According to PET-MAD-S 1.6 (machine-learned potential), BaCdBiF (No. 129) has a ΔE$_f$ of -1.96 eV atom⁻¹.